Compound & Symmetry & System & Method & Remark & Result & experimental value \\
\hline
Rh8Ni & I4/mmm & - & vdW-DF3-opt2 & - & average DOS within approximately ±0.2 eV of the Fermi level 1.574 states/eV per atom & - \\
ZrNi2Si2 & I4/mmm & (100) surface, 5.6 Å film & HSE06 & doubtful: it includes the strain energy of another functional's geometry & surface energy per unit area 2.47 J/m² & - \\
ecandrewsite (zinc metatitanate) & - & - & vdW-DF-cx+U & - & theoretical largest energy gap near the Fermi level 3.552 eV; theoretical ε(lowest unoccupied) − ε(highest occupied) 3.552 eV & band gap = 3.1 eV \\
Ge2PtS2Te2 & C2/m & nanosheet, 1 layer & LDA & - & valence band maximum below the vacuum level 5.88 eV & - \\
WTiSi2 & Pmn21 & - & MACE-MPA-0 (machine-learned potential) & doubtful: it relaxed to a cell whose proportions differ from the given one's by over 8% & formation energy per atom -0.38 eV atom⁻¹ & - \\
MgAuCuO4 & Imma & Ca atom occupying a Mg lattice site, 1 in 4 & HSE06 & doubtful & theoretical largest energy gap near the Fermi level 1.517 eV & - \\
VWRu & - & (100) thin film, about 8 Å thick, with Ni for the outermost Ru & PBEsol & - & average DOS within approximately ±0.2 eV of the Fermi level 1.041 states/eV per atom & - \\
SnGe2Te6 & C2/c & - & r2SCAN & - & directional harmonic mean hole mass ⟨1/mh*⟩⁻¹ 0.489 m_e & - \\
Sr3Au2Ge2 & C2/m & - & r2SCAN & - & volume 27.9 Å³ per atom & - \\
Bi3Se4 & R-3m & S atom occupying a Se lattice site (6-fold site), 1 in 16 & GAM & doubtful: it includes the strain energy of another functional's geometry & substitution energy 0.10 eV & - \\
In3Al3P5As & Pmm2 & neutral As-on-P antisite (site 4 of 5), 24-atom cell, from the pure elements & r2SCAN & - & E_f 0.13 eV & - \\
WRh5 & Amm2 & - & r2SCAN+SOC & - & average DOS within approximately ±0.2 eV of the Fermi level 0.973 states/eV per atom & - \\
Si3C2Ge & Pmn21 & (100) surface plane, 9.3 Å film & PBEsol & - & theoretical min. direct gap 0.395 eV & - \\
InAl2BAs4 & R3m & - & PET-OMAD-S (machine-learned potential) & without LO-TO splitting & ω_max(Γ) 610 cm-1 & - \\
Zr5AlSb3 & P63/mcm & Hg substituting for Al, 1 in 4 & HISS & - & average DOS within approximately ±0.4 eV of the Fermi level 0.356 states/eV per atom & - \\
Hf5Nb3CN7 & Pm & - & vdW-DF-cx & - & average DOS within approximately ±0.4 eV of the Fermi level 0.380 states/eV per atom & - \\